Calculated properties

With r2SCAN+rVV10, we obtain for a shorted capacitor of wurtzite Al0.67Sc0.33N (0001) between VN(001) electrodes (8 cation planes thick, ordered alloy with zigzag chains of the rarer cation, rock-salt VN strained to fit the film, abrupt single-domain model, planes counted from the interface that the polarization points away from) (remark: not checked against measurements) an out-of-plane polar cation–anion displacement in cation layer 1 of 0.45 angstrom, an out-of-plane polar cation–anion displacement in cation layer 2 of 0.47 angstrom, an out-of-plane polar cation–anion displacement in cation layer 3 of 0.47 angstrom, an out-of-plane polar cation–anion displacement in cation layer 4 of 0.47 angstrom, an out-of-plane polar cation–anion displacement in cation layer 5 of 0.47 angstrom and an out-of-plane polar cation–anion displacement in cation layer 6 of 0.46 angstrom.
With r2SCAN+rVV10, we obtain for a polar o-phase (Pca21) Hf₀.₅Zr₀.₅O₂ (111) layer between two grounded Ir (111) contacts (6 cation planes thick, ordered alloy, fcc Ir strained to fit the film, abrupt single-domain model, polarization counted from cubic fluorite, with 1/2 O removed and 1/2 N added for each outermost cation at its top interface, polarized toward the top interface, planes counted from the interface that the polarization points away from) (remark: not checked against measurements) an out-of-plane polar cation–anion displacement in cation layer 1 of 0.11 angstrom, an out-of-plane polar cation–anion displacement in cation layer 2 of 0.16 angstrom, an out-of-plane polar cation–anion displacement in cation layer 3 of 0.15 angstrom, an out-of-plane polar cation–anion displacement in cation layer 4 of 0.15 angstrom and an out-of-plane polar cation–anion displacement in cation layer 5 of 0.16 angstrom.
With r2SCAN+rVV10, we obtain for a wurtzite Al₀.₇₅Y₀.₂₅N(0001) film sandwiched between Hf-terminated HfN(111) electrodes under short-circuit conditions (8-cation-plane alloy film, zigzag-chain minority-cation order, HfN (rock salt) strained to match, abrupt contacts, single-domain state, planes indexed from the contact P points away from) (remark: not checked against measurements) an out-of-plane polar cation–anion displacement in cation layer 1 of 0.57 angstrom, an out-of-plane polar cation–anion displacement in cation layer 2 of 0.59 angstrom, an out-of-plane polar cation–anion displacement in cation layer 3 of 0.58 angstrom, an out-of-plane polar cation–anion displacement in cation layer 4 of 0.58 angstrom, an out-of-plane polar cation–anion displacement in cation layer 5 of 0.58 angstrom and an out-of-plane polar cation–anion displacement in cation layer 6 of 0.58 angstrom.
With r2SCAN+rVV10, we obtain for a shorted capacitor of wurtzite AlN (0001) between Ru(0001) electrodes (16 cation planes thick, hcp Ru strained to fit the film, abrupt single-domain model, planes counted from the interface that the polarization points away from) (remark: not checked against measurements) an out-of-plane polar cation–anion displacement in cation layer 1 of 0.56 angstrom, an out-of-plane polar cation–anion displacement in cation layer 2 of 0.59 angstrom, an out-of-plane polar cation–anion displacement in cation layer 3 of 0.59 angstrom, an out-of-plane polar cation–anion displacement in cation layer 4 of 0.59 angstrom, an out-of-plane polar cation–anion displacement in cation layer 5 of 0.59 angstrom and an out-of-plane polar cation–anion displacement in cation layer 6 of 0.59 angstrom.
With r2SCAN+rVV10, we obtain for a wurtzite Al₀.₆₇Sc₀.₃₃N(0001) film sandwiched between Ti-terminated TiN(111) electrodes under short-circuit conditions (8 cation planes thick, ordered alloy with zigzag chains of the rarer cation, rock-salt TiN strained to fit the film, abrupt single-domain model, polarized from bottom to top, with one N vacancy in the layer of cation plane 6 from the bottom, one per 55 Å², neutral cell, planes counted from the interface that the polarization points away from) (remark: not checked against measurements; the electrode is strained by up to 5.6%) an out-of-plane polar cation–anion displacement in cation layer 1 of 0.60 angstrom, an out-of-plane polar cation–anion displacement in cation layer 2 of 0.49 angstrom, an out-of-plane polar cation–anion displacement in cation layer 3 of 0.49 angstrom, an out-of-plane polar cation–anion displacement in cation layer 4 of 0.50 angstrom, an out-of-plane polar cation–anion displacement in cation layer 5 of 0.49 angstrom and an out-of-plane polar cation–anion displacement in cation layer 6 of 0.55 angstrom.
With r2SCAN+rVV10, we obtain for a w-Ga₀.₆₇Sc₀.₃₃N(0001) capacitor (Mo(110) electrodes, shorted, V = 0) (8 cation planes thick, ordered alloy with zigzag chains of the rarer cation, bcc Mo strained to fit the film, single domain, planes counted from the interface that the polarization points away from) (remark: not checked against measurements; the electrode is strained by up to 5.2%; an interface reacted) an out-of-plane polar cation–anion displacement in cation layer 1 of 0.89 angstrom, an out-of-plane polar cation–anion displacement in cation layer 2 of 0.58 angstrom, an out-of-plane polar cation–anion displacement in cation layer 3 of 0.58 angstrom, an out-of-plane polar cation–anion displacement in cation layer 4 of 0.59 angstrom, an out-of-plane polar cation–anion displacement in cation layer 5 of 0.60 angstrom and an out-of-plane polar cation–anion displacement in cation layer 6 of 0.60 angstrom.
Calculations on a shorted capacitor of tetragonal (P4mm) BaTiO3 (001) between Al(001) electrodes (16 cation planes thick, ending in TiO2 below and BaO above, fcc Al strained to fit the film, started as one domain, polarized toward the top interface, polarity named as it started, planes counted from the interface that the polarization points away from) with r2SCAN+rVV10 (remark: not checked against measurements; the film split into two opposed domains, so its polarization and field are only means; an electrode reconstructed) yield an out-of-plane polar cation–anion displacement in cation layer 1 of 0.23 angstrom, an out-of-plane polar cation–anion displacement in cation layer 2 of 0.14 angstrom, an out-of-plane polar cation–anion displacement in cation layer 3 of 0.15 angstrom, an out-of-plane polar cation–anion displacement in cation layer 4 of 0.11 angstrom, an out-of-plane polar cation–anion displacement in cation layer 5 of 0.11 angstrom and an out-of-plane polar cation–anion displacement in cation layer 6 of 0.07 angstrom.
With r2SCAN+rVV10, we obtain for a w-Al₀.₆₇Sc₀.₃₃N(0001) capacitor (Pt(111) electrodes, shorted, V = 0) (8 cation planes thick, ordered alloy with zigzag chains of the rarer cation, fcc Pt strained to fit the film, abrupt single-domain model, polarized from bottom to top, with one N vacancy in the outermost layer at the top interface, one per 55 Å², neutral cell, planes counted from the interface that the polarization points away from) (remark: not checked against measurements) an out-of-plane polar cation–anion displacement in cation layer 1 of 0.41 angstrom, an out-of-plane polar cation–anion displacement in cation layer 2 of 0.48 angstrom, an out-of-plane polar cation–anion displacement in cation layer 3 of 0.48 angstrom, an out-of-plane polar cation–anion displacement in cation layer 4 of 0.48 angstrom, an out-of-plane polar cation–anion displacement in cation layer 5 of 0.47 angstrom and an out-of-plane polar cation–anion displacement in cation layer 6 of 0.47 angstrom.
With r2SCAN+rVV10, we obtain for a w-GaN(0001) capacitor (V(110) electrodes, shorted, V = 0) (8 cation planes thick, bcc V strained to fit the film, single domain, planes counted from the interface that the polarization points away from) (remark: not checked against measurements; an interface reacted) an out-of-plane polar cation–anion displacement in cation layer 1 of 1.52 angstrom, an out-of-plane polar cation–anion displacement in cation layer 2 of 0.65 angstrom, an out-of-plane polar cation–anion displacement in cation layer 3 of 0.65 angstrom, an out-of-plane polar cation–anion displacement in cation layer 4 of 0.65 angstrom, an out-of-plane polar cation–anion displacement in cation layer 5 of 0.65 angstrom and an out-of-plane polar cation–anion displacement in cation layer 6 of 0.65 angstrom.